Calculated properties

r2SCAN meta-GGA run on ZrB2 [P6/mmm], Sn migration by the vacancy mechanism, on Zr's site, paired with a vacancy of Zr finished: Q_Bader(Sn), lowest-energy state = 1.08 e, magnetic moment of Sn in the lowest-energy state = 0 Bohr magnetons, ground-state relaxation volume = -1.9 Å³, shortest Sn–B interatomic distance in the most stable configuration = 2.45 Å, shortest Sn–Zr interatomic distance in the most stable configuration = 3.00 Å
r2SCAN meta-GGA run on alpha-SnO [P4/nmm, tetragonal], H interstitial neighboring O-site N, charge state 0 finished: Bader charge on a single Sn atom at 2.2 Å from the defect centre = 1.26 e, Bader charge on a single Sn atom at 2.4 Å from the defect centre = 1.27 e, avg. Bader charge (2 Sn sites, 2.5 Å from defect center) = 1.26 e, avg. Bader charge (2 O sites, 2.8 Å from defect center) = -1.32 e, avg. Bader charge (2 O sites, 2.9 Å from defect center) = -1.32 e, avg. Bader charge (2 Sn sites, 3.7 Å from defect center) = 1.32 e
r2SCAN on r2SCAN+rVV10 geometries run on clean Cu(111) surface, Sn atom (bonded to 4 N, and to 2 Cu of the surface) of intact adsorbed Sn(NMe2)4, adsorbate coverage of 0.67 per nm² (remark: partly dissociated, with a bond stretched by over 18%; at best metastable, as a reacted form is lower) finished: ground-state Bader charge of Sn = 1.61 e, Sn Bader charge (core-hole state, incl. hole charge) = 1.67 e, Bader electron gain ΔN of the adsorbate in response to core ionization (overestimates the transferred charge) = 0.88